First-principles data

compound, space group, case, functional, remark, result
wurtzite AlN, P63mc, "P on Al's site, net spin 0 μB at charge 0 and 1 μB at charge -1", r²SCAN, "one charge is never the lowest (negative U); from an extrapolated curve; such barriers missed their lab check, and real ones can be far lower", Marcus capture barrier (electron capture at charge 0) 0.16 eV; Marcus capture barrier (hole capture at charge -1) 0.90 eV
zinc-blende AsGa, -, "arsenic-site fluorine, M_tot = 1 μ_B at q = +1, M_tot = 0 μ_B at q = 0", r²SCAN, "one charge is never the lowest (negative U); it has rearranged away from the named sites; one vibration describes it poorly; from an extrapolated curve; such barriers missed their lab check, and real ones can be far lower", Marcus capture barrier (electron capture at charge +1) 0.01 eV; Marcus capture barrier (hole capture at charge 0) 0.13 eV
α-GaN, -, "complex of a missing nitrogen atom and gallium-site aluminum, M_tot = 0 μ_B at q = +3, M_tot = 1 μ_B at q = +2", DD-r2SCAN, "one charge is never the lowest (negative U); the pair isn't bound at some charges; such barriers missed their lab check, and real ones can be far lower", Marcus capture barrier (electron capture at charge +3) 0.89 eV; classical capture barrier from the configuration-coordinate curves (hole capture at charge +2) 0.00 eV; Marcus capture barrier (hole capture at charge +2) 0.01 eV
4H-CSi, -, "complex of carbon-site sulfur and silicon-site germanium, on the hexagonal C and hexagonal Si sites, net moment 1 μB at charge +1 and 0 μB at charge 0", HISS, "the pair isn't bound at some charges; such barriers missed their lab check, and real ones can be far lower", Marcus capture barrier (electron capture at charge +1) 0.00 eV